DFT results

Calculations on BaTi2O5 (C2) (temperature: 300, mass of: Ba, mass: 27.0) with Boltzmann equation in r2SCAN, with Ba's mass set to 27 yield a Tr(κ_ph)/3 at T = 300 K from the phonon Boltzmann equation at the r2SCAN level, with one atomic species assigned a different mass of 3.57 W/(m K), a largest eigenvalue of κ_lat (r2SCAN, phonon BTE, T = 300 K, one element's mass altered) of 3.92 W/(m K), a minimum over directions of the lattice thermal conductivity κ_l at 300 K from r2SCAN Boltzmann transport with mass substitution on one element of 3.03 W/(m K), a lattice thermal conductivity anisotropy κ_max/κ_min at 300 K with one element's mass changed (BTE, r2SCAN) of 1.29, an isotopically pure average lattice thermal conductivity at 300 K (r2SCAN, BTE, one element's mass changed) of 3.58 W/(m K) and a mean phonon Γ/ω at 300 K (r2SCAN BTE, atomic mass of one species altered) of 3.41 %.

Calculations on HgGa4As4Se (Cm) (temperature: 300, grain: 20, mass of: Hg, mass: 69.7) with Boltzmann equation in r2SCAN, with Hg's mass set to 69.7 yield a Tr(κ_ph)/3 at T = 300 K from the phonon Boltzmann equation at the r2SCAN level, with one atomic species assigned a different mass of 5.83 W/(m K), a largest eigenvalue of κ_lat (r2SCAN, phonon BTE, T = 300 K, one element's mass altered) of 6.94 W/(m K), a minimum over directions of the lattice thermal conductivity κ_l at 300 K from r2SCAN Boltzmann transport with mass substitution on one element of 4.87 W/(m K), a lattice thermal conductivity anisotropy κ_max/κ_min at 300 K with one element's mass changed (BTE, r2SCAN) of 1.43, an isotopically pure average lattice thermal conductivity at 300 K (r2SCAN, BTE, one element's mass changed) of 5.88 W/(m K) and a mean phonon Γ/ω at 300 K (r2SCAN BTE, atomic mass of one species altered) of 1.32 %.